DFT results

crystal & space group & functional & result \\
\hline
SrEuTiO$_{4}$ & I4mm, No. 107 & r2SCAN & abs(C$_{Q}$) for Eu 241 MHz; max. NQR freq. (Eu) 72.2 MHz; electric field gradient V$_{zz}$ at Ti 1.46 ×10²¹ V/m²; quadrupole asymmetry parameter for titanium 0.00; abs(C$_{Q}$) for Ti 8.75 MHz; max. NQR freq. (Ti) 1.87 MHz \\
MnZrF$_{6}$ & C2/m, No. 12 & r2SCAN+U+rVV10 & abs(C$_{Q}$) for Zr 38.8 MHz; max. NQR freq. (Zr) 10.5 MHz \\
Ba$_{2}$Sr$_{4}$As$_{3}$F$_{2}$ & I4/mmm, No. 139 & r2SCAN+rVV10 & abs(C$_{Q}$) for Sr 26.6 MHz; max. NQR freq. (Sr) 4.43 MHz; electric field gradient V$_{zz}$ at F -1.87 ×10²¹ V/m²; quadrupole asymmetry parameter for fluorine 0.00 \\
TlAgCeCl6 & P-31c & r2SCAN+rVV10 & abs(C$_{Q}$) for Cl 9.06 MHz; max. NQR freq. (Cl) 4.67 MHz \\